Simulation summary

r2SCAN+rVV10 gives MgIn₂GeN₄ [Pmn2₁] a shear modulus of 70 GPa and a Young's modulus of 183 GPa.

r2SCAN+rVV10 predicts that the (112) InAlSb₂ surface [P-4m2] has an ionization potential of 4.96 eV.

r²SCAN predicts that the (11-1) LaCuS₂ surface [P2₁/c] has an ionization potential of 4.89 eV.

vdW-DF3-opt2 gives Bi₄Te₃S₃ [R3m] an energy of formation of -0.32 eV per atom.